C3 K2 Li1 N3 S3 (Pna21, No. 33) by HSE06 hybrid DFT -> theoretical band-gap energy 5.67 eV